First-principles data

When carbon substituting for oxygen in β-gallium(III) oxide (4i site, CN = 3 (Ga), mean d = 1.87 Å) is calculated with DD-RSH-CAM, the shortest C–O bond length, q = +6 is 1.24 Å and the distance of the C atom from the lattice site, charge +6 is 1.56 Å.